Calculated properties

We ran r²SCAN-D4//ωB97X-D3(BJ) on the homogeneous gas reaction in which InCl₃ and Zn(C₂H₅)₂ swap ligands to yield In(C₂H₅)Cl₂ and Zn(C₂H₅)Cl (remark: not checked against measurements) and found that its heat of reaction ΔH at 298 K is -67.3 kJ mol⁻¹.